Computed values

1. Pt₇Cu₅ [#25], neutral hydrogen at an interstitial site, 36-atom cell: DFT (LDA) average DOS within approximately ±0.4 eV of the Fermi level 0.731 states/eV per atom
2. Hf₂NbPd₉ [#123], zirconium replacing hafnium, 1 in 4: DFT-HSE06 substitution energy E_sub 0.2 eV
3. GeSeS [#7]: r2SCAN+D3(BJ) reciprocal of the direction-averaged inverse hole effective mass 0.547 m_e
4. NaCdPS4 [I-4], (100) surface, 12.8 Å film: HSEsol calculated band gap 3.6 eV